We ran rev-vdW-DF2 on single Zr adatom, θ-TaN(0001) with full NH coverage in place of the next N (remark: an idealized termination) and found that its dTS(ad–N), shortest, lowest-barrier hop is 1.93 Å, its adatom height at the transition state of the easiest hop, relative to the clean surface's outermost atom is 0.40 Å, its net atomic charge from Bader analysis at the saddle of the easiest hop is 2.00 e and its magnitude of the Hirshfeld atomic spin population N↑ − N↓ of the adatom at the easiest hop's saddle point is 0.00 Bohr magnetons.

When an individual Hf atom on an uncovered ZrN(100) substrate is calculated with r2SCAN+rVV10 (remark: the program warned about an electronic state), the dTS(ad–N), shortest, lowest-barrier hop is 2.08 Å, the adatom height at the transition state of the easiest hop, relative to the clean surface's outermost atom is 1.82 Å, the net atomic charge from Bader analysis at the saddle of the easiest hop is 0.57 e and the magnitude of the Hirshfeld atomic spin population N↑ − N↓ of the adatom at the easiest hop's saddle point is 0.00 Bohr magnetons.